{"compound": "aqueous complexation of [RuOF4(HF)] by HF to produce [RuF6(H2O)]", "method": "PBE0-D3(BJ)/SMD//B3LYP-D4 with no outer waters", "remark": "not checked against measurements, and ωB97M-V/SMD's mean absolute error on binding constants is 8.1 log units", "base-10 logarithm of the equilibrium constant at 25 °C": -26.0}
{"compound": "wz-Ga0.75Sc0.25N with a cation-site In concentration of 4.17%", "system": "unstressed, disorder represented by a single Ga34Sc12In2N48 quasirandom cell", "method": "DFT (LDA)", "remark": "not checked against measurements", "longitudinal bulk acoustic wave velocity along the c axis, open circuit [km/s]": 7.17}
{"compound": "gas-phase adduct of Al(CH3)3 with N2H4 preceding protonolysis to Al(NH2NH)(CH3)2 and CH4", "system": "total electron spin 0", "method": "r2SCAN-D4//ωB97X-D3(BJ)", "remark": "not checked against measurements", "relative enthalpy at 298 K (vs. separated reactants) [kJ mol⁻¹]": -107.0}
{"compound": "plasma-free ALD of iridium on (111)-oriented iridium using ethylcyclopentadienyl iridium dicarbonyl and then N2H4", "system": "doses: 10 Pa for 2 s then 100 Pa for 10 s, with 5 s purges", "method": "a mean-field microkinetic model on optB88-vdW//rev-vdW-DF2 (worse than guessing on published processes)", "remark": "this model missed its lab check; the precursor already loosens a ligand as it lands; the model has no sink for the precursor's carbon, so any that stays limits growth; self-limited growth, with solid C favoured; growth that counts as self-limited may still rise with the dose", "net per-cycle Ir growth at 200 °C [atoms/nm²]": 2.6}
{"compound": "O-vacancy defect near the interface of an amorphous Al2O3 film on amorphous InGaZn4O7", "system": "d_int = 2.2 Å (in a-InGaZn4O7, from interface #1)", "method": "HISS", "remark": "one site in one model; shallow levels aren't counted; a lower structure may be missing", "stable charge state q at EF = EV (amorphous InGaZn4O7) [e]": 2, "q(EF = E_CBM), a-InGaZn4O7 [e]": 0.00}
{"compound": "(0001)-oriented β-Si3N4 covered by NH2 and NH species at respective areal densities of 6.0 and 6.0 per nm²", "system": "etch step (*N)2(*NH)SnF + H2O(g) → (*N)2SnF(OH)···*NH2 (H2O adding across the Sn-N back bond (to *NH); Sn in place of the reacting Si atom), in-plane cell area of 1.50 nm²", "method": "HSE06-D3(BJ)//r2SCAN+rVV10 with a CCSD(T) cluster correction", "remark": "not checked against measurements", "E_ads = E(surface + reactant) − E(surface) − E(reactant) [eV]": -0.40, "E(product) − E(separated reactants) [eV]": -0.74}
{"compound": "gas-phase dissociative electron attachment e⁻ + AlMe3(NH3) → AlMe3⁻ + NH3", "method": "PBE0-D3(BJ)//ωB97X-D3(BJ)", "remark": "not checked against measurements", "thermochemical reaction threshold ΔE(0 K) [eV]": 0.99}
{"compound": "gas-phase reaction SnMe3(OMe) → SnMe3 + OMe", "method": "a collision-limit estimate on ωB97M(2)//PBE0-D3(BJ)", "remark": "not checked against measurements", "common logarithm of an upper bound on the high-pressure-limit rate constant in s⁻¹ at 200 °C": -20.0, "common logarithm of an upper bound on the high-pressure-limit rate constant in s⁻¹ at 300 °C": -13.3, "common logarithm of an upper bound on the high-pressure-limit rate constant in s⁻¹ at 400 °C": -8.6}
{"compound": "gaseous SiH3(NCO)", "system": "name: (isocyanato)silane", "method": "ωB97M-V//ωB97X-D3(BJ)", "ΔE for cation relaxation from the neutral equilibrium structure [eV]": -0.25}
{"compound": "amorphous mixed oxide of indium, gallium and zinc in the atomic proportions 4:2:3", "system": "O atom (bonded to 2 In and 2 Zn; 3.50 Å from the defect) at interstitial H (charge -1; as H on metal; nearest metals Zn at 1.7 Å, Zn at 1.8 Å, In at 2.4 Å, In at 3.2 Å and Ga at 3.2 Å)", "method": "DFT-r2SCAN", "remark": "such values missed their lab check; a learned potential made the glass; usually not the lowest form at this charge; includes a lasting rearrangement of the glass", "¹⁷O QCC (C_Q) [MHz]": -1.42, "ηQ": 0.88}
{"compound": "aqueous conversion of [Hf(NH3)(OH)2(H2O)5]²⁺ (dodecahedral, singlet) to [Hf(NH3)(OH)2(H2O)3]²⁺ (octahedral, singlet)", "system": "reaction balanced with liquid water", "method": "LC-ωPBE-D3(BJ)/SMD//B3LYP-D4 with no outer waters", "remark": "not checked against measurements", "ΔG°(25 °C) [kJ mol⁻¹]": -22.1}
{"compound": "N on O's site in amorphous In-Ga-Zn oxide (In:Ga:Zn = 2:1:2)", "system": "mean over sites", "method": "DD-PBE0", "remark": "a learned potential made the glass; not checked against measurements, and a related check on crystals missed", "transition level ε(+1/-1) measured down from the CBM [eV]": 1.01, "transition level ε(+1/-1) measured from the VBM [eV]": 2.15}
{"compound": "monoclinic ZrO2", "space_group": "P21/c", "system": "C on O's site next to Mg on Zr's site, charge +2, at a 3-fold site of O, C1 symmetry, atom: the defect's C, with 2 O, 1 Mg and 2 Zr as neighbours", "method": "DFT-r2SCAN", "Einstein frequency along the stiffest axis (all other atoms fixed) [cm⁻¹]": 1060, "single-atom vibrational frequency along the axis of intermediate stiffness with all other atoms frozen [cm⁻¹]": 887, "Einstein wavenumber along the softest principal axis (all other atoms fixed) [cm⁻¹]": 522}
{"compound": "monoclinic HfO2", "space_group": "P21/c, #14", "system": "Ru in an interstitial position, overall spin moment 1 μB when the defect charge is -1, 0 μB when it is -2", "method": "HISS", "remark": "one charge is never the lowest (negative U); such values missed their lab check", "ΔE_rel at q = -1, initial geometry q = -2 [eV]": 1.01, "electron–phonon coupling strength (Huang–Rhys factor) in charge state -1, from the geometry of charge state -2": 28, "effective mode energy in charge state -1, one-dimensional -1/-2 configuration coordinate [meV]": 30, "ΔE_rel at q = -2, initial geometry q = -1 [eV]": 0.99, "electron–phonon coupling strength (Huang–Rhys factor) in charge state -2, from the geometry of charge state -1": 27, "effective mode energy in charge state -2, one-dimensional -1/-2 configuration coordinate [meV]": 30}
{"compound": "atomic P adlayer on Mo/N-terminated β-Mo2N(001)", "system": "A = 1.08 nm²", "method": "r2SCAN+rVV10//rev-vdW-DF2", "remark": "not checked against measurements", "average formation energy per adsorbate at a coverage of 0.9 nm⁻², relative to gas-phase PH3 and H2 [eV]": -2.60, "average formation energy per adsorbate at a coverage of 3.7 nm⁻², relative to gas-phase PH3 and H2 [eV]": -2.36, "average formation energy per adsorbate at a coverage of 5.6 nm⁻², relative to gas-phase PH3 and H2 [eV]": -2.07, "average formation energy per adsorbate at a coverage of 9.3 nm⁻², relative to gas-phase PH3 and H2 [eV]": -1.37, "average formation energy per adsorbate at a coverage of 13.0 nm⁻², relative to gas-phase PH3 and H2 [eV]": -0.96, "average formation energy per adsorbate at a coverage of 16.7 nm⁻², relative to gas-phase PH3 and H2 [eV]": -0.70}
{"compound": "gaseous NiHI", "system": "name: hydridoiodonickel", "method": "ωB97M-V//ωB97X-D3(BJ)", "remark": "not checked against measurements", "vertical IP [eV]": 9.39, "adiabatic ionisation potential (AIP) for forming the rearranged cation [eV]": 7.96, "EA_ad [eV]": 2.74}
{"compound": "dissociative electron capture by gaseous SnCl(NH2)2 to form the SnCl(NH2)⁻ anion and neutral NH2", "method": "ωB97M-V//ωB97X-D3(BJ)", "remark": "not checked against measurements", "thermochemical reaction threshold ΔE(0 K) [eV]": 0.33}
{"compound": "amorphous In-Ga-Zn oxide (In:Ga:Zn = 1:1:4)", "system": "O atom (bonded to 4 Zn; 3.38 Å from the defect) at an O vacancy (charge 0; the missing O was bonded to 1 Ga and 2 Zn; nearest metals Ga at 1.5 Å, Zn at 1.7 Å, Zn at 1.7 Å, Zn at 3.4 Å and Zn at 3.4 Å)", "method": "LAK on r2SCAN geometries", "remark": "such values missed their lab check; a learned potential made the glass", "¹⁷O QCC (C_Q) [MHz]": -2.16}
{"compound": "CCN* on Si-terminated CoSi2(111)", "method": "rev-vdW-DF2", "smallest bond length between C of the adsorbate and Si of the surface [Å]": 2.00, "smallest bond length between C of the adsorbate and Co of the surface [Å]": 2.04, "smallest bond length between N of the adsorbate and Si of the surface [Å]": 1.85, "length of the C–C bond in the adsorbed state [Å]": 1.35, "intramolecular C–N bond length of the adsorbed species [Å]": 1.23}
{"compound": "Cu2O(100) with a bridging OH density of 5.6 nm⁻², as a model of the native oxide on Cu", "system": "H2O adsorbed on a full inhibitor layer of acetic acid (bound by AcOH + OH* → C2H3O2* + H2O; 5.6 per nm²), at a gas pressure of 10 Pa, in a 1.43 nm² simulation cell", "method": "transition-state theory on r2SCAN+rVV10", "remark": "this method missed its lab check on layers' densities and losses; the reference surface relaxed to a lower form", "log10 θeq of the intact molecule at 250 °C, neglecting reactions": -8.2}
{"compound": "β-ZrF4(-111)", "system": "reaction Zr(acac)3* + F* + Sn(acac)2(g) → Zr(acac)4* + SnF(acac)(g) at a top Zr atom (originally bonded to 6 F), 1.80 nm² cell", "method": "ωB97M-V//r2SCAN+rVV10", "remark": "not checked against measurements; a state may be metastable", "ligand uptake energy (negative = exothermic) [eV]": 0.14}
{"compound": "CHCCHCCF2* → CCCHCCF2* + H* on the Al-terminated θ-CuAl2(001) surface", "method": "rev-vdW-DF2", "remark": "not checked against measurements", "ΔE of reaction with adsorbates at infinite separation [eV]": 0.49}
{"compound": "hydroxylated wurtzite ZnO(0001) with 5.6×10¹⁴ cm⁻² bridging OH groups", "system": "reaction O-H* + MoO2Cl2 → O-MoO2Cl* + HCl (first ligand exchange), surface supercell of 1.08 nm²", "method": "ωB97M-V//r2SCAN+rVV10", "remark": "not checked against measurements; the polar slab has an unscreened field", "E(separated products) − E(separated reactants) [eV]": -1.52, "ΔE_rxn from the separated reactants to the separated products, at the most favourable site found [eV]": -1.97, "reaction energy ΔE, separated reactants → adsorbed products (before desorption) [eV]": -1.81, "desorption energy of the gaseous product [eV]": 0.29}
{"compound": "atomic Cl adsorbed on chlorinated α-Al2O3(0001), with 5.1 terminal Cl and 5.1 bridging OH per nm²", "system": "adsorbate density 0.73 nm^-2", "method": "ωB97M-V//r2SCAN+rVV10", "remark": "not checked against measurements", "electronic adsorption energy ΔE_ads, exothermic negative [eV]": -0.47, "adsorption energy with respect to 1/2 Cl2(g) [eV]": 0.78}
{"compound": "1/4 ML S on Ru(0001)", "method": "RPBE", "remark": "the added element's arrangement is assumed", "vacuum work function [eV]": 5.04}
{"compound": "gas-phase reaction Te(SiH3)2 → Te(SiH3) + SiH3", "method": "PBE0-D3(BJ)", "remark": "spin-orbit coupling is treated only roughly", "bond dissociation enthalpy at 298 K [kJ mol⁻¹]": 261.6, "reaction entropy at 298 K and 1 bar [J/(mol K)]": 149}
{"compound": "a-InGaZnO (In:Ga:Zn = 10:1:1) with one O atom replaced by F", "system": "O site initially coordinated by four In (2.11, 2.18, 2.20, 2.44 Å), Fermi level at the CBM, chemical potentials from ½F2 and ½O2", "method": "DFT-HSE06", "remark": "a learned potential made the glass; not checked against measurements; one site in one model", "formation energy at charge +1 [eV]": -1.70}
{"compound": "(0001) face of AlN with three quarters of its outermost aluminum atoms bound to NH2 and the remainder to NH3", "system": "Br atom (no bond to the surface; accepting 3 H bonds from N) of reacted HBr (split into Br (with no bond to the surface) and H (on N)), 1.00 nm⁻² coverage", "method": "r2SCAN on r2SCAN+rVV10 geometries", "remark": "the slab has an unscreened polarization field; other products may be lower", "atoms-in-molecules (AIM) charge on Br in the ground state [e]": -0.76, "final-state partial charge on Br from Bader analysis, including the charge of the core hole [e]": 0.06, "gain in QTAIM electron population of the adsorbate due to the core hole (exaggerates the charge transfer)": 0.18}
{"compound": "CO adsorbed on Si-terminated C54-TiSi2(111) precovered with 13.2 Si per nm²", "system": "1.36 nm² cell", "method": "rev-vdW-DF2", "remark": "this method missed its lab check on clean surfaces; the surface itself rearranges; the search may have missed a lower arrangement of the layer", "adsorbate binding energy (negative = attractive) [eV]": -0.87, "shift in adsorption energy vs. the clean surface (positive if weaker) [eV]": 0.47}
{"compound": "Ti-doped monoclinic Hf0.5Zr0.5O2 (P21/c) with 6.25% of cation sites substituted", "system": "0% biaxial strain relative to the polar phase's (001) plane, lowest-energy orientation for this phase, one Hf15Zr15Ti2O64 SQS cell", "method": "r2SCAN+rVV10", "CN_eff(O)": 3.4, "average length of bonds to O [Å]": 2.124}
{"compound": "gas-phase dissociation SeCl(SMe)⁻ → SeCl⁻ + SMe", "method": "ωB97M-V//ωB97X-D3(BJ)", "remark": "not checked against measurements", "energy of dissociation at 0 K [eV]": 1.66}
{"compound": "MoF6 + CH3OH → Mo(CH3O)F5 + HF TS (protolysis, gas phase)", "system": "reaction path with spin multiplicity 1", "method": "ωB97X-D3(BJ)", "length of the forming H–F bond [Å]": 1.08, "MBO of the forming H–F bond": 0.59}